{"compound": "half-Heusler MgPdSb", "space_group": "F-43m", "method": "r²SCAN", "ε″ (interband, 0.5 eV)": 18, "ε″ (interband, 0.75 eV)": 16, "ε″ (interband, 1 eV)": 5.0, "ε″ (interband, 1.25 eV)": 2.7, "ε″ (interband, 1.5 eV)": 1.8, "ε″ (interband, 2 eV)": 0.85}
{"compound": "SrLa3Mn4O12", "space_group": "No. 229", "method": "r2SCAN+U", "ε″ (interband, 0.5 eV)": 2.8, "ε″ (interband, 0.75 eV)": 2.6, "ε″ (interband, 1 eV)": 2.7, "ε″ (interband, 1.25 eV)": 3.1, "ε″ (interband, 1.5 eV)": 3.9, "ε″ (interband, 2 eV)": 3.2}
{"compound": "Sc4NiPd2Zn", "space_group": "R-3m", "method": "r²SCAN", "ε″ (interband, 3 eV)": 7.5, "ε″ (interband, 5 eV)": 9.1}
{"compound": "Zr2Ir3Si", "space_group": "No. 166", "method": "r²SCAN", "ε″ (interband, 3 eV)": 16, "ε″ (interband, 5 eV)": 10}
{"compound": "ZrPdCuGa", "space_group": "No. 216", "method": "r²SCAN", "ε″ (interband, 0.5 eV)": 4.9, "ε″ (interband, 0.75 eV)": 27, "ε″ (interband, 1 eV)": 32, "ε″ (interband, 1.25 eV)": 28, "ε″ (interband, 1.5 eV)": 24, "ε″ (interband, 2 eV)": 16}
{"compound": "HfZr2P2", "space_group": "No. 127", "method": "r²SCAN", "ε″ (interband, 3 eV)": 14, "ε″ (interband, 5 eV)": 10}
{"compound": "LiMgGe", "space_group": "No. 59", "method": "r²SCAN", "ε″ (interband, 0.5 eV)": 4.0, "ε″ (interband, 0.75 eV)": 3.5, "ε″ (interband, 1 eV)": 2.0, "ε″ (interband, 1.25 eV)": 1.6, "ε″ (interband, 1.5 eV)": 1.5, "ε″ (interband, 2 eV)": 3.3}
{"compound": "AgTe2Se", "space_group": "No. 139", "method": "r2SCAN+rVV10", "ε″ (interband, 3 eV)": 2.0, "ε″ (interband, 5 eV)": 4.6}
{"compound": "DyTl3", "space_group": "No. 221", "method": "r²SCAN", "ε″ (interband, 0.5 eV)": 141, "ε″ (interband, 0.75 eV)": 52, "ε″ (interband, 1 eV)": 41, "ε″ (interband, 1.25 eV)": 35, "ε″ (interband, 1.5 eV)": 27, "ε″ (interband, 2 eV)": 17}
{"compound": "Mg5Ag2In", "space_group": "I4/mcm", "method": "r²SCAN", "ε″ (interband, 0.5 eV)": 193, "ε″ (interband, 0.75 eV)": 115, "ε″ (interband, 1 eV)": 67, "ε″ (interband, 1.25 eV)": 55, "ε″ (interband, 1.5 eV)": 30, "ε″ (interband, 2 eV)": 15}
{"compound": "Y2Ir3CuSi4", "space_group": "No. 115", "method": "r²SCAN", "ε″ (interband, 0.5 eV)": 67, "ε″ (interband, 0.75 eV)": 65, "ε″ (interband, 1 eV)": 43, "ε″ (interband, 1.25 eV)": 30, "ε″ (interband, 1.5 eV)": 24, "ε″ (interband, 2 eV)": 10}
{"compound": "La2Pd3InSi4", "space_group": "No. 115", "method": "r²SCAN", "ε″ (interband, 3 eV)": 14, "ε″ (interband, 5 eV)": 7.8}
{"compound": "Au4SnSb", "space_group": "No. 12", "method": "r²SCAN", "ε″ (interband, 3 eV)": 8.6, "ε″ (interband, 5 eV)": 4.9}
{"compound": "La3Ag3Zn8", "space_group": "No. 71", "method": "r²SCAN", "ε″ (interband, 3 eV)": 8.3, "ε″ (interband, 5 eV)": 6.4}
{"compound": "La2Pd6Si", "space_group": "No. 71", "method": "r²SCAN", "ε″ (interband, 3 eV)": 14, "ε″ (interband, 5 eV)": 7.5}
{"compound": "LaRh6SiSb3", "space_group": "No. 187", "method": "r²SCAN", "ε″ (interband, 0.5 eV)": 31, "ε″ (interband, 0.75 eV)": 26, "ε″ (interband, 1 eV)": 20, "ε″ (interband, 1.25 eV)": 20, "ε″ (interband, 1.5 eV)": 24, "ε″ (interband, 2 eV)": 22}
{"compound": "SrAg4Au", "space_group": "No. 216", "method": "r²SCAN", "ε″ (interband, 3 eV)": 4.9, "ε″ (interband, 5 eV)": 2.9}
{"compound": "CaMg3Rh4", "space_group": "No. 123", "method": "r²SCAN", "ε″ (interband, 3 eV)": 7.8, "ε″ (interband, 5 eV)": 5.1}
{"compound": "YThPt6", "space_group": "P4/mmm", "method": "r²SCAN", "ε″ (interband, 3 eV)": 20, "ε″ (interband, 5 eV)": 12}
{"compound": "Ba2Au4AlGe3", "space_group": "No. 115", "method": "r²SCAN", "ε″ (interband, 3 eV)": 11, "ε″ (interband, 5 eV)": 6.6}
{"compound": "YMgRhIn3", "space_group": "No. 51", "method": "r²SCAN", "ε″ (interband, 3 eV)": 13, "ε″ (interband, 5 eV)": 6.7}
{"compound": "Sc4Ni2Ga5", "space_group": "P2/m", "method": "r²SCAN", "ε″ (interband, 3 eV)": 14, "ε″ (interband, 5 eV)": 9.8}
{"compound": "Mo2Rh2Pt", "space_group": "No. 15", "method": "r²SCAN", "ε″ (interband, 0.5 eV)": 132, "ε″ (interband, 0.75 eV)": 86, "ε″ (interband, 1 eV)": 72, "ε″ (interband, 1.25 eV)": 57, "ε″ (interband, 1.5 eV)": 47, "ε″ (interband, 2 eV)": 41}
{"compound": "LaNiPdSbAs", "space_group": "No. 129", "method": "r²SCAN", "ε″ (interband, 3 eV)": 12, "ε″ (interband, 5 eV)": 8.0}